DFT results

DFT-r2SCAN gives LiLaTe<sub>2</sub> (P3m1) an atomic volume of 35.0 Å3/atom.
DFT-PBE gives Cu<sub>5</sub>Sn<sub>2</sub>Te<sub>7</sub> (C2) an atomic volume of 28.9 Å3/atom.